First-principles data

HISS gives beta-cobalt(II) pyrophosphate a calculated band gap E$_g$ of 5.94 eV.